At the PW91 level, RhCo2Ag [P3m1] shows a volume per atom of 13.6 Å³ per atom. According to GGA-PBEsol, an isolated sheet of Mg2Cd2I5Cl3 has an electron affinity of 3.98 eV.